| Formula | Symmetry | Case | Method | Remark | Result |
|---|---|---|---|---|---|
| hydroxylated α-Al2O3 (0001) facet with bridge-bonded OH at a surface concentration of 15.3/nm² | - | C atom (bonded to H and 3 C; one of 3 alike) of intact adsorbed Al(iBu)3, surface concentration Γ = 0.73 nm⁻² | r2SCAN on r2SCAN+rVV10 geometries | - | ground-state Bader charge of C 0.07 e; Q_Bader of C (final state, incl. core-hole charge) -1.05 e; number of electrons gained by the adsorbate on core-hole formation from Bader analysis, which overestimates the charge transfer 0.07; spread of initial-state C 1s binding-energy shifts over like sites (maximum minus minimum) 0.08 eV |
| wurtzite ZnO | P63mc, no. 186 | Co_Zn, neutral defect with 3 unpaired electrons, concentration 1 × 10²⁰ cm⁻³, directionally averaged | PBEsol (partly with r2SCAN force constants) + T-matrix and Boltzmann transport | the same calculation in r2SCAN missed its lab check; leaves out scattering by the defect's spin or reorientation; the change in the bonds probably reaches beyond the atoms calculated; sensitive to a small gap between the defect's levels | phonon thermal conductivity at room temperature with the defect's mass mismatch but unchanged force constants 46.2 W/mK; lattice thermal conductivity κL at room temperature including only the force-constant perturbation of the defect 45.0 W/mK |